Computed values

When a Ni substitutional on Co (Ni$_{\mathrm{Co}}$) in Heusler HfCo$_2$Sn (Fm$\bar{3}$m) (1 of 16 replaced) is calculated with PBEsol (remark: doubtful), the net magnetic moment of the simulation cell (spin only) is 13.59 μB. When a neutral vacancy on the N sublattice (V$_{\mathrm{N}}$) (next to 3 Al and 1 In) in ordered Sc$_{0.375}$In$_{0.25}$Al$_{0.375}$N (P3m1) (48-atom simulation cell) is calculated with r2SCAN, the net magnetic moment of the simulation cell (spin only) is 0.999 μB and the maximum atom-resolved spin moment is 0.049 μB. We ran r2SCAN on an As substitutional on Te (As$_{\mathrm{Te}}$) in ordered Mg$_{0.25}$Cd$_{0.5}$Hg$_{0.25}$Te (I$\bar{4}$) (1 of 16 replaced) (remark: doubtful) and found that its net magnetic moment of the simulation cell (spin only) is 0.250 μB and its maximum atom-resolved spin moment is 0.060 μB. When a neutral vacancy on the Sr sublattice (V$_{\mathrm{Sr}}$) in Sr$_2$CuF$_6$ (Cmce) (36-atom simulation cell) is calculated with PBEsol (remark: doubtful), the net magnetic moment of the simulation cell (spin only) is 2 μB.